DFT results

Task: estimate the SCAN result for RbCuTiPN (Pmm2) (remark: doubtful: it includes the strain energy of another functional's geometry).
Answer: enthalpy of mixing ΔH_mix from the P-4m2 end members RbCuTiN2 and RbCuTiP2 17.43 meV atom⁻¹